{"formula": "tetragonal WPtAu", "sg": "P4/nmm", "xc": "EAM (force field)", "remark": "doubtful: it relaxed to a cell whose proportions differ from the given one's by over 8%", "cell volume per atom [Å³/atom]": 16}
{"formula": "monoclinic Pd2Au5Ag2", "sg": "C2/m", "xc": "r2SCAN", "cell volume per atom [Å³/atom]": 17}
{"formula": "rhombohedral Sr3CaMgIn3", "sg": "R3m", "xc": "r2SCAN", "cell volume per atom [Å³/atom]": 33}
{"formula": "tetragonal Ba2Ag6As5", "sg": "I4/mmm", "xc": "PBEsol", "cell volume per atom [Å³/atom]": 22}